## bismuth titanate (space group Cc), hole transport
HSE06 + SOC results
thermopower at 900 K for a doping level of 1e+18 cm⁻³: 789 uV/K
thermopower at 900 K for a doping level of 1e+19 cm⁻³: 591 uV/K
thermopower at 900 K for a doping level of 1e+20 cm⁻³: 392 uV/K
thermopower at 900 K for a doping level of 1e+21 cm⁻³: 193 uV/K

## HgZn3S4 (space group P-43m), electrons
HSE06 + SOC results
thermopower at 600 K for a doping level of 1e+18 cm⁻³: -364 uV/K
thermopower at 600 K for a doping level of 1e+19 cm⁻³: -178 uV/K
thermopower at 600 K for a doping level of 1e+20 cm⁻³: -56 uV/K

## In₂Ba₃P₄ (space group Pnnm)
r²SCAN+rVV10 results
remark: without LO-TO splitting
maximum zone-center phonon frequency (no LO-TO splitting): 314 1/cm

## barium peroxide (space group C2/c)
DFT-HSE06 results
clamped-ion dielectric permittivity ε(∞): 3.33
optical index n: 1.82
Δn: 0.052
reflectance R (hν < Eg): 0.085
electronic polarisability: 5.19 Å³ per formula unit
observed: BaO2 (I4/mmm): refractive index 1.775 (at 589 nm, middle principal value)